Calculated properties

| Formula | Space group | Case | Method | Remark | Result |
|---|---|---|---|---|---|
| superlattice of alternating (111) layers of perovskite SrTiO3 and SrHfO3 | - | alternating 3 and 1 cation layers, zero stress, space group P-1, pseudocubic axes with a ≤ b ≤ c | PBEsol | not checked against measurements | cell length a 3.922 Å; unit cell parameter b 3.928 Å; lattice parameter c 3.962 Å; volume per f.u. 61.05 Å3; mean interoctahedral B–X–B bond angle 167.2 deg; greatest deviation of any interaxial angle from 90° 0.2 deg |
| non-crystalline In–Ga–Zn oxide with [In]:[Ga]:[Zn] = 4:1:1 | - | O atom (bonded to 3 In and 1 Zn; 3.86 Å from the defect) at interstitial H (charge -1; as H on metal; nearest metals In at 1.8 Å, In at 2.1 Å, Zn at 2.2 Å, Zn at 2.8 Å and Ga at 3.0 Å) | HSE06 on r2SCAN geometries | such values missed their lab check; a learned potential made the glass; the structure isn't a minimum in HSE06; usually not the lowest form at this charge | C_Q(¹⁷O) -2.14 MHz |
| gas-phase electron-impact dissociative ionization CBrI2 + e⁻ → I⁺ + CBrI + 2e⁻ | - | - | ωB97M-V//ωB97X-D3(BJ) | not checked against measurements | E_th (thermochemical, 0 K) 12.09 eV |
| CHOH* → CH* + OH* on Co/Si-terminated CoSi(100) | - | - | harmonic transition-state theory on r2SCAN+rVV10//rev-vdW-DF2 | the same calculation in rev-vdW-DF2 missed its lab check on barriers; the slab's lower magnetic state isn't used | log10 of the rate constant of the forward reaction in s⁻¹ at 200 °C 5.2; log10 of the rate constant of the forward reaction in s⁻¹ at 300 °C 6.6; log10 of the rate constant of the forward reaction in s⁻¹ at 400 °C 7.5 |
| WSi2 | I4/mmm | randomly placed W atoms on Si sites, 3.2 per 100 lattice sites, or 5% of the Si sites | PBEsol | - | typical nearest-neighbour W–W separation 3.10 Å; typical separation of W from its nearest Si neighbour 2.59 Å; typical nearest-neighbour Si–Si separation 2.60 Å |
| amorphous In-Zn-O with In:Zn = 5:1 | - | O atom (bonded to 3 In at 1.99 to 2.08 Å), quenched, defect-free, sample ID 1 | HSE06 on r2SCAN geometries | such values missed their lab check; a learned potential made the glass | C_Q(¹⁷O) 5.40 MHz |
| Ti_Mo at the (112)[1-10] STGB in C11b MoSi2 | - | areal solute density 4.89 atoms/nm² | LAK + Landauer transport | the same calculation in r2SCAN missed its lab check on pure metals' clean boundaries; may not be converged; sensitive to the cell, as the crystal has few channels | added area-specific resistance vs. the undoped boundary 16.0 fΩ m²; ASR (area-specific resistance) 32.4 fΩ m²; ⟨R⟩, average electron reflection probability 79.0 %; Landauer conductance per unit area 0.02440 ×10¹⁵ S/m² |
| a-TiO2 with 4.1 OH groups per nm² after chemisorption of Ru(DMBD)(CO)3 as Ru(DMBD)(CO)2* with loss of CO | - | reaction Ru(dmbd)(CO)2* + H2 → Ru(dmbd)(CO)(H2)* + CO, cell footprint 1.46 nm² | r2SCAN+rVV10 | one patch of a glass that a learned potential made | d_TS(Ru–H) of the bond formed in the reaction 2.35 Å; d_TS(Ru–C) of the bond cleaved in the reaction 3.68 Å; lower limit of the transition-state imaginary frequency 65 1/cm |
| Mn-doped tetragonal (P42/nmc) Hf0.5Zr0.5O2 with Mn on 9.38% of cation sites and compensating vacancies on 4.69% of O sites | - | zero external stress, random alloy modelled by one Zr15Hf14Mn3O61 SQS | HSE06 | the same calculation in r2SCAN+rVV10 missed its lab check; the tetragonal cell is distorted, and is tetragonal only on average; linear only in small fields | average clamped static dielectric constant 32.0; minimum principal value of the static relative permittivity tensor at fixed strain 24.9; middle eigenvalue of the static dielectric tensor at fixed strain 28.7; largest eigenvalue of the static dielectric tensor at fixed strain 42.4 |
| elementary step Rh(CH3NC(CH3)NCH2)(CO)2* → Rh(CO)2* + CH3NC(CH3)NCH2* over the Rh(111) slab | - | - | RPBE//rev-vdW-DF2 | a bond is so stretched that an adsorbate may be little more than its pieces; a ligand is bound by another atom than usual; the top lies below the separated reactants or products | E_a from the adsorbed reactant -0.15 eV |
| gallium arsenide | F-43m, #216 | substitutional Si on the Ga site at the Ga-core 90° Shockley partial, Burgers vector 1/6⟨112⟩, line along ⟨110⟩, glide plane (111), core structure: glide set, with the double-period reconstruction, one defect per 16.0 Å of line | dielectric-dependent r2SCAN hybrid on r2SCAN geometries | the same calculation in r2SCAN missed its lab check in Si; includes the potential of a charged line, which depends on the cell | dislocation binding energy of the defect with charge +1, positive if attractive 0.72 eV |
| PF3/RuAl(100) (Al-terminated) | - | - | detailed balance with unit sticking on optB88-vdW//rev-vdW-DF2 | the same calculation in rev-vdW-DF2 missed its lab check on binding energies; an adsorbate has partly split; some starts fell apart, so it may be short-lived | desorption rate constant at 200 °C, log10(k/s⁻¹) -4.2; desorption rate constant at 300 °C, log10(k/s⁻¹) -0.7; desorption rate constant at 400 °C, log10(k/s⁻¹) 1.7 |
| reaction H2NO⁺(g) → HNO⁺(g) + H(g) | - | - | ωB97M-V//ωB97X-D3(BJ) | not checked against measurements | dissociation energy (T = 0 K) 3.70 eV |
| Sr2Pt2In | C2/c | r2SCAN structure, axes b < c < a | HSE06 + Boltzmann transport with a constant relaxation time | the same calculation in r2SCAN missed its lab check on Hall coefficients for a constant mean free path; a component's sign depends on the scattering that is assumed | direction-averaged initial slope dρ_H/dB of the ordinary Hall resistivity at 295 K (negative if electron-like) -9.06 ×10⁻¹⁰ m³/C |
| monoclinic hafnium oxide | - | point defect In_Hf, charge -1, atom: O with 3 Hf at 2.11 to 2.19 Å and 1 In at 2.39 Å, 2.4 Å from the defect | r2SCAN | - | net Bader charge on O in the ground state -1.34 e; change in O Bader charge relative to the perfect crystal 0.01 e |
| silicon | Fd-3m, #227 | Sb substituting for Si at the 30° Shockley partial, Burgers vector 1/6⟨112⟩, line along ⟨110⟩, glide plane (111), core structure: glide set, with its core atoms paired along the line, one defect per 15.4 Å of line | HSE06 on r2SCAN geometries | the same calculation in r2SCAN missed its lab check | dislocation binding energy of the defect with charge +1, positive if attractive 0.20 eV |
| Al(111) with adsorbed CF2 and no other surface species or termination layer | - | associative (non-dissociative) adsorption at 0.91 nm⁻² | r2SCAN+rVV10 | at best metastable, as a reacted form is lower in r2SCAN+rVV10; some Bader basins are ill defined | net charge of the adsorbed species by Bader partitioning -1.38 e |
| alpha-quartz SiO2 | P3221 | N on O's site next to P on Si's site, in its lowest form at each charge | HSE06 | not checked against measurements | algebraically smallest eigenvalue of P_ij, the elastic dipole tensor, in the 0 charge state (positive if the crystal expands) -2.8 eV; intermediate principal elastic dipole component, charge 0 (sign convention: positive = expansive) -1.0 eV; maximum eigenvalue of the elastic dipole tensor P_ij for q = 0 (positive = expansive) 0.4 eV |
| platinum | Fm-3m, #225 | coherent (111) twin boundary, 2% in-plane biaxial tension (strain) | RPBE on r2SCAN geometries | not checked against measurements | fault energy per unit area 164 mJ/m² |
| dissociation of adsorbed C2H5 into adsorbed CH3CH and H on Ir(211) | - | - | harmonic transition-state theory on rev-vdW-DF2 | this method missed its lab check on barriers | log10 of the rate constant of the forward reaction in s⁻¹ at 200 °C 12.6; log10 of the rate constant of the forward reaction in s⁻¹ at 300 °C 12.7; log10 of the rate constant of the forward reaction in s⁻¹ at 400 °C 12.7; log10(k_rev/s⁻¹) at 300 °C, per site at unit coverages 7.2 |
| splitting of adsorbed C2 into 2 adsorbed carbon atoms on the (100) face of TiN terminated by nitrogen and titanium | - | - | harmonic transition-state theory on optB88-vdW//rev-vdW-DF2 | the same calculation in rev-vdW-DF2 missed its lab check on barriers | log10 of the rate constant of the forward reaction in s⁻¹ at 200 °C -5.4; log10 of the rate constant of the forward reaction in s⁻¹ at 300 °C -2.3; log10 of the rate constant of the forward reaction in s⁻¹ at 400 °C -0.1; log10(k_rev/s⁻¹) at 300 °C, per site at unit coverages 7.5 |
| Ir(CO)2 on the Al/Ir-terminated (110) surface of IrAl | - | - | rev-vdW-DF2 | this method missed its lab check | ΔE_form (ref. Ir(s), CH4(g), H2O(g), H2(g)) 2.64 eV |
| polar orthorhombic (Pca21) ZrO2 with Ti on 12.5% of the cation sites | - | (001) film at +2% biaxial strain, one quasi-random Zr28Ti4O64 cell | r2SCAN+rVV10 | the polar phase is strongly distorted | V/N_cation 34.45 Å3; mean displacement of the anions along the polar axis from the cubic fluorite positions 0.195 Å; σ_∥ (mean in-plane stress, tensile positive) 5.6 GPa |
| IGZO | P2/m, #10 | Sn_Ga-O_i associate, Ga and Zn ordered in rows, charge 0, spin 1/2, about C1 symmetry, nucleus: Sn with 6 O at 2.00 to 2.21 Å, part of the defect, 3.9 Å from the atom with the most spin | DD-PBE0 on HSE06 geometries | this charge is never the stable one; the isotropic part lacks core polarization | Fermi contact term of the ¹¹⁹Sn hyperfine interaction 124 MHz; axial hyperfine parameter b(¹¹⁹Sn) in A∥ = a + 2b -4.54 MHz |